Calculated properties

Compound; Symmetry; Theory; Result
LaSn2; Cmmm, no. 65; PBEsol; "density 7.49 g/cm^3; density of states at the Fermi energy 0.53 per eV per atom"
calcium bromide chloride; Pnma, no. 62; r2SCAN+rVV10; computed minimum direct energy gap 4.76 eV